Computed values

Compound & Case & Functional & ECN(N) & Mean bond length of nitrogen atoms [Å] \\
\hline
cubic rocksalt (B1) AlN with indium and gadolinium substituting 8.33% and 8.33% of the cations, respectively & σ = 0, single SQS configuration, Al$_{40}$In$_4$Gd$_4$N$_{48}$ & r2SCAN+rVV10 & 5.5 & 2.072 \\
AlN, layered hexagonal, buckling suppressed by constraint, cation-site dopants Mg (16.7%) and Hf (16.7%) & film constrained in plane to the (0001) net of the wurtzite phase, equibiaxial strain +1%, alloy modeled by one Al$_{32}$Mg$_8$Hf$_8$N$_{48}$ SQS & r2SCAN+rVV10 & 3.8 & 1.918 \\